DFT results

rev-vdW-DF2 predicts that the reaction Al(N(CH3)2)3I* → Al(N(CH3)2)3* + I* on Al/Cu-terminated θ-CuAl2(101) has a Al-I distance in the transition state (breaking bond) of 2.99 Å, a magnitude of the transition state's imaginary frequency (rigid slab) of 24 cm-1, a net Bader charge on the adsorbate in the transition state of -0.95 e and a zero-point correction to the forward barrier of -0.02 eV.